Computed values

With r2SCAN meta-GGA, we obtain for the (100) face of HfZrAg (I4mm) (6.4 Å thin film) a surface energy of 1.9 J/m².
With r2SCAN+rVV10, we obtain for titanium-site manganese (Mn(Ti)) in TiZnIn2 (P4/mmm) (dopant: Mn, 12.5%) a density of states within about 0.4 eV of the Fermi level of 0.370 states/eV per atom, a spin polarisation near the Fermi level of 6.41 % and a largest spin moment on one atom of 3.928 μB.
Calculations on Ti4CuSi4 (C2/m) with DFT (PBEsol) yield an energy of formation of -0.8 eV per atom.
Calculations on a neutral missing arsenic atom (v(As)) in AlB3P3As (Pm) (cell size N_atoms = 32) with DSH yield a net spin moment of the cell of 1 μB and a largest spin moment on one atom of 0.262 μB.
With MACE-MPA-0 (machine-learned potential), we obtain for Nb4Mo3Ni (Pmmm) a volume of 16 Å³ per atom.
Calculations on platinum-site vanadium in Cu3Au-type PtCu3 (substituted fraction x = 1/8) with PBEsol+DMFT yield a largest lasting moment of a d shell in the paramagnet of 2.779 μB and a largest instantaneous moment of a d shell of 3.094 μB.
With r2SCAN+SOC, we obtain for SrAu2Al2 (I4/mmm) a volume of 21 Å³ per atom.
With DFT (PBEsol), we obtain for the (100) surface of YZn2Ga2 (I4/mmm) (8.1 Å film) a density of states within about 0.2 eV of the Fermi level of 0.415 states/eV per atom.
Measurements on Te (P3121) find a work function of 4.98 eV. With MVS, we obtain for the (311) face of tellurium (Te) (Pm-3m) (10.5 Å thin film) a work function of 5.1 eV.
Calculations on vanadium-site zirconium (Zr(V)) in CsVN2 (Fd-3m) (substituted fraction x = 1/8) with r2SCAN meta-GGA yield a calculated widest gap near the Fermi level of 0.978 eV and a calculated gap between filled and empty levels of 0.000 eV.
With r2SCAN meta-GGA, we obtain for manganese-site bismuth (Bi(Mn)) in LiCu3MnSe4 (P-43m) (substituted fraction x = 1/4) a substitution energy of 3.3 eV.
With SevenNet-0 (machine-learned potential), we obtain for Ti4H7F (P-43m) a volume of 7 Å³ per atom.
With r2SCAN meta-GGA, we obtain for Sc6BiO12 (R-3) an energy of formation of -3.2 eV per atom.
Calculations on Hf5RhSb2 (I4/mcm) with DFT (PBEsol) yield an energy of formation of -0.6 eV per atom.
Calculations on a neutral missing aluminum atom (v(Al)) (next to 2 N) in Ga4Al4N5As3 (Cm) (32-atom cell, μi = μi(pure element)) with vdW-DF-cx (remark: doubtful: it includes the strain energy of another functional's geometry) yield a defect formation energy of 2.1 eV.
With BEEF-vdW, we obtain for AuBiAs (P213) a density of states within about 0.4 eV of the Fermi level of 0.446 states/eV per atom.